Computed values

According to r2SCAN+U, the (11-20) surface plane of BaZnMnF6 [P312, No. 149] (outermost layer F, subsurface F and F, from the bulk band edges) has an electron affinity of 2.29 eV.